Calculated properties

| Formula | Space group | Theory | Remark | Net moment [μB/atom] |
|---|---|---|---|---|
| Y6Ir2O | #14 | r²SCAN | the magnetic order is undecided | 0.04 |